compound, space group, case, functional, remark, result
gas-phase reaction AsH2(CF3) → AsH + CHF3, -, -, transition-state theory on CCSD(T)//PBE0-D3(BJ), not checked against measurements; the products need a change of spin, log10 of the high-pressure-limit unimolecular rate constant k∞ in s⁻¹ at 200 °C -14.3; log10 of the high-pressure-limit unimolecular rate constant k∞ in s⁻¹ at 300 °C -9.5; log10 of the high-pressure-limit unimolecular rate constant k∞ in s⁻¹ at 400 °C -6.0
K3Au5In, Imma, "structure optimized with r2SCAN, axes chosen so that b > c > a", PBEsol, -, mean Fermi velocity v_F 5.22 ×10⁵ m/s
attack of H3PO4(aq) that breaks the Si–N bond of Si(NH2)2F-N(SiH3)2 (a cluster representing silicon nitride), -, "plus 3 explicit H2O, etchant conc. 1 M, proceeding associatively", ωB97M-V/SMD//B3LYP-D4, "this method missed its lab check; probably overstates the barrier, as another protonated group would leave first; ωB97M-V's Si-N barriers are far below those from measured etch rates", gas-phase electronic contribution to ΔG‡ at 25 °C 74.0 kJ mol⁻¹; implicit-solvent correction to the activation free energy at 25 °C -27.1 kJ mol⁻¹; ΔZPE‡ at 25 °C -5.9 kJ mol⁻¹; thermal enthalpy term in the activation free energy at 25 °C -4.9 kJ mol⁻¹; entropic contribution (−TΔS‡) to the Gibbs free energy of activation at 25 °C 10.4 kJ mol⁻¹
amorphous Ga-Zn oxide (Ga:Zn = 1:2), -, "Ga atom (bonded to 4 O; 3.93 Å from the defect) at an O vacancy holding two H (charge 0; as two H on metals; the missing O was bonded to 2 Ga and 1 Zn; nearest metals Ga at 1.8 Å, Zn at 2.0 Å, Zn at 2.5 Å, Zn at 2.6 Å and Zn at 3.5 Å)", r2SCAN, such values missed their lab check; a learned potential made the glass; includes a lasting rearrangement of the glass, C_Q(⁷¹Ga) 14.4 MHz; EFG tensor asymmetry 0.20
Fe on Mo's site beside an adatom of H in free-standing monolayer 2H-MoS2, -, -, r2SCAN+rVV10, such values missed their lab check, acceptor level (0/1−) above E_v 1.30 eV; acceptor level (0/1−) below E_c 0.47 eV; vacuum-referenced (0/-1) charge transition level -4.86 eV; double acceptor level (1−/2−) above E_v 2.59 eV; double acceptor level (1−/2−) below E_c -0.82 eV; vacuum-referenced (-1/-2) charge transition level -3.57 eV
c-BP, -, "silicon substitutional on boron (Si(B)), charge state +1", r2SCAN, -, Si displacement from the ideal lattice site 0.00 angstrom
Si, -, "complex of substitutional boron and substitutional selenium (B(Si)–Se(Si)), charge +1, atom: Si with 3 Si at 2.35 to 2.36 Å and 1 Se at 2.50 Å, 2.5 Å from the defect", PBEsol ΔSCF on r2SCAN geometries, "such values missed their lab check; one k-point can split like atoms by about 0.3 eV; the frozen core may make Si's shifts 10 to 20% too large; less sure, as charge may have moved towards the hole", Si 2p core-level binding energy shift from the defect-free crystal 1.02 eV
amorphous indium gallium oxide with an atomic In:Ga ratio of 1:1, -, "Ga atom (bonded to 4 O at 1.81 to 1.92 Å), quenched, defect-free, sample ID 4", r2SCAN with semicore states, such values missed their lab check; a learned potential made the glass, C_Q(⁷¹Ga) 23.0 MHz
gas-phase protolysis Ni(tmeda)Cl2 + HCOOH → Ni(tmeda)(HCOO)Cl + HCl, -, tmeda: tetramethylethylenediamine, transition-state theory with Eckart tunneling on PW6B95-D3(BJ)//ωB97X-D3(BJ), the same calculation in ωB97M-V missed its lab check on rates, "log10 rate constant (cm3 molecule-1 s-1, 100 °C, high-P limit) -16.6; log10 rate constant (cm3 molecule-1 s-1, 200 °C, high-P limit) -16.3; log10 rate constant (cm3 molecule-1 s-1, 300 °C, high-P limit) -16.1; log10 rate constant (cm3 molecule-1 s-1, 400 °C, high-P limit) -15.9"
am-InGaZnO4, -, "H atom (neighbours Zn at 1.98 Å (which has 4 O); nearest O at 2.37 and 2.39 Å) with the most spin in its sphere at interstitial H (charge 0; as H on metal; nearest metals Zn at 2.0 Å, Ga at 2.3 Å, Ga at 2.5 Å, Zn at 2.6 Å and Zn at 2.7 Å)", HSE06 on r2SCAN geometries, a learned potential made the glass; the structure isn't a minimum in HSE06; this form is never the stable one in HSE06, ¹H isotropic hyperfine coupling constant 1171 MHz; principal hyperfine parameter A_ii of ¹H (smallest in magnitude) 1169 MHz; middle eigenvalue of the ¹H hyperfine matrix (ordered by magnitude) 1171 MHz; ¹H hyperfine coupling tensor principal component (largest in magnitude) 1173 MHz
SrPdGe3, I4mm, r2SCAN-relaxed structure, r2SCAN, -, mean Fermi velocity v_F 8.67 ×10⁵ m/s
amorphous Si3N4 with surface densities of 4.3 NH2 and 4.3 NH per nm², -, "reaction N-H* + Ru(tmm)(CO)3 → N-Ru(CO)3(tmm·H)* (Ru(tmm)(CO)3 = tricarbonyl(trimethylenemethane)ruthenium), 1.16 nm² supercell", HSE06-D3(BJ)//r2SCAN+rVV10, not checked against measurements; its edge-sharing tetrahedra may be unusually reactive; one patch of a glass that a learned potential made; the reference surface relaxed to a lower form; the slab has a lower form, reaction energy from the separated reactants to the adsorbed products -0.42 eV
gaseous GeO2, -, name: germanium dioxide, ωB97M-V//ωB97X-D3(BJ), -, energy change on structural relaxation of the cation after vertical ionization -0.16 eV; energy of the relaxed anion relative to the anion at the neutral geometry -0.94 eV
RuH2(PF3)* → RuH2* + PF3* on Ru(0001), -, -, RPBE//rev-vdW-DF2, this method puts whole depositions too far uphill, ΔE_rxn (species adsorbed separately) -0.23 eV
amorphous HfO2 with a surface OH density of 6.7 nm⁻², -, "N atom (bonded to 2 C and Zr; one of 2 alike) of intact adsorbed ZrCp(NMe2)3, surface concentration Γ = 0.84 nm⁻²", PBEsol ΔSCF on r2SCAN+rVV10 geometries, "not checked against measurements; one small patch, and a learned potential made the glass; a bond of the surface opens", ΔE_B(N 1s) vs. gas-phase CpZr[N(CH3)2]3 (N bonded to 2 C and Zr) -0.63 eV
an isolated pair of neutral Br and I atoms, -, "lowest electronic state found, relative to the separate atoms", scalar-relativistic PBE0, not checked against measurements, interaction energy ΔE_int at 0.3 Å 10856.3 eV; interaction energy ΔE_int at 0.35 Å 7409.6 eV; interaction energy ΔE_int at 0.4 Å 5157.1 eV; interaction energy ΔE_int at 0.45 Å 3644.9 eV; interaction energy ΔE_int at 0.5 Å 2664.8 eV; interaction energy ΔE_int at 0.6 Å 1533.4 eV
rutile GeO2, -, "chlorine substitutional on oxygen (Cl(O)), charge state +1", r2SCAN, "rough, as an atom is too loosely held to be harmonic", Cl self-force constant along the softest principal axis 2.5 eV/Å²; middle eigenvalue of the on-site force-constant matrix of Cl 20.9 eV/Å²; on-site force constant of Cl along the stiffest direction 35.0 eV/Å²
beta-SiC, -, interstitial aluminum atom (Al(i)), r2SCAN with HSE06 band edges, a lower state may be missing; an unsure finite-size correction, triple donor level (3+/2+) above E_v 1.69 eV; triple donor level (3+/2+) below E_c 0.53 eV
reaction Pt(CO)2(g) + e⁻ → Pt(CO)⁻(g) + CO(g), -, -, ωB97M-V//ωB97X-D3(BJ), not checked against measurements, thermochemical onset at 0 K 0.99 eV
reaction Ru(chd)(CO)3* → Ru(cyclo[CH2CHCHCHCHCH])(CO)3* + H* on Al-terminated RuAl(100), -, "chd: 1,3-cyclohexadiene", RPBE//rev-vdW-DF2, "the barrier may be too low, as DFT didn't follow the whole path", "transition-state level on the energy profile, with the gas-phase reactant as zero 0.99 eV"
an intermediate of the gas-phase ligand exchange Ir(MeCp)(cod) + AlH3 → IrH(cod) + AlH2(MeCp), -, "singlet, with both the old and the new bonds; cod: 1,5-cyclooctadiene", ωB97X-D3(BJ), -, distance between the Ir and C atoms whose bond is broken in the reaction 2.26 angstrom; Mayer bond order (MBO) of the Ir–C bond cleaved during the reaction 1.03; distance between the Al and H atoms whose bond is broken in the reaction 1.85 angstrom; Mayer bond order (MBO) of the Al–H bond cleaved during the reaction 0.36; Ir-H internuclear distance for the bond formed in going from reactants to products 1.68 angstrom; bond order (Mayer) of the Ir–H bond formed on going from reactants to products 0.58
reaction cyclo[CCHCHCHCHCHCHCH]* → CHCHCHCHCCHCHCH* on Al-terminated θ-CuAl2(001), -, -, optB88-vdW//rev-vdW-DF2, not checked against measurements, ΔE_rxn (species adsorbed separately) -0.24 eV
TiAlN2, I4_1/amd, "F(i) migration, F on the N site with that atom kicked out in the ground state, along the fastest diffusion direction, [001], HF and H2 at 1 bar each, assuming a dilute solution and no compound formation", PBEsol + harmonic transition-state theory on rescaled r2SCAN geometries and vibrations, not checked against measurements; reaching this path from the most stable site may cost more, "log10 P (permeability in atoms/m/s, T = 100 °C) -61.5; log10 P (permeability in atoms/m/s, T = 400 °C) -26.6; log10 P (permeability in atoms/m/s, T = 800 °C) -10.3"
gas-phase ion-pair formation e⁻ + SiCpH → SiCp⁺ + H⁻ + e⁻, -, -, ωB97M-V//ωB97X-D3(BJ), not checked against measurements, thermochemical onset at 0 K 7.16 eV
gaseous Sn(nBu)Cl, -, name: butylchlorotin, ωB97M-V//ωB97X-D3(BJ), not checked against measurements, adiabatic ionization potential 7.95 eV
a-InGaZnO (In:Ga:Zn = 1:4:1), -, "Ga atom (with a share of the trapped electrons; neighbours O at 1.91, 1.94, 2.10 and 2.25 Å; nearest metal Ga at 2.96 Å; 1.5 Å from the defect) at an O vacancy (charge 0; the missing O was bonded to 3 Ga; nearest metals Ga at 1.5 Å, Ga at 1.7 Å, Ga at 2.3 Å, Ga at 3.1 Å and Zn at 3.1 Å)", HSE06 ΔSCF on r2SCAN geometries, not checked against measurements; a learned potential made the glass, core-electron binding energy shift ΔCEBE of Ga 2p from the Ga mean in the defect-free film -0.49 eV
TaSi2, P6222, "F migration by the interstitial mechanism, in the fastest direction, nearly isotropic", PBEsol + harmonic transition-state theory on rescaled r2SCAN geometries and vibrations, "not checked against measurements; most of the impurity would be trapped at vacancies, so a measured diffusivity would be lower", "log10 of the diffusion coefficient in m²/s at 100 °C -13.2; log10 of the diffusion coefficient in m²/s at 400 °C -10.4; log10 of the diffusion coefficient in m²/s at 800 °C -9.0; effective activation energy of diffusivity, −k_B d(ln D)/d(1/T), at 400 °C 0.48 eV; base-10 logarithm of the Arrhenius prefactor for diffusion in m²/s at 400 °C -6.8"
adsorbed SiH3 layer on the Si-terminated (210) surface of TiSi (lattice constants b < c < a), -, surface cell area 0.97 nm², optB88-vdW//rev-vdW-DF2, not checked against measurements; at best metastable in rev-vdW-DF2, mean energy of formation per adsorbate from SiH4(g) and H2(g) at 7.2 per nm² -0.52 eV
(0001) face of bare cobalt, -, "ordered monolayer of the alcohol C8H18O (R-OH → RO* + ½ H2, R = octyl), 3.81 molecules/nm², 1 per cell", optB88-vdW on rev-vdW-DF2 geometries, not checked against measurements; noisy by about 0.05 eV, bare-surface work function Φ_0 5.23 eV
amorphous In-Ga-Zn oxide (In:Ga:Zn = 1:2:1), -, "Zn atom (neighbours O at 1.87, 1.92, 2.08 and 2.44 Å; nearest metal Ga at 3.10 Å; 2.49 Å from the defect) at an O vacancy (charge +2; the missing O was bonded to 1 In, 2 Ga and 1 Zn; nearest metals Ga at 2.4 Å, Zn at 2.5 Å, In at 2.5 Å, Ga at 2.8 Å and Ga at 3.6 Å)", r2SCAN, "such values missed their lab check; a learned potential made the glass; the sign means little, as η is near 1", ⁶⁷Zn C_Q -37.5 MHz; EFG tensor asymmetry 0.98
gas-phase reaction Zr(NH2)3(NMe2) → Zr(NH2)3 + NMe2, -, -, a collision-limit estimate on PBE0-D3(BJ), not checked against measurements, upper limit of log10 k∞ (k∞ in s⁻¹) at 200 °C -19.3; upper limit of log10 k∞ (k∞ in s⁻¹) at 300 °C -12.7; upper limit of log10 k∞ (k∞ in s⁻¹) at 400 °C -8.0
Ti(CH3)Cl2 on Si-terminated C54-TiSi2(111), -, -, r2SCAN+rVV10//rev-vdW-DF2, the same calculation in rev-vdW-DF2 missed its lab check; a pose that displaces a surface atom is lower, "formation energy referenced to solid Ti and gas-phase CH4, HCl and H2 -2.91 eV"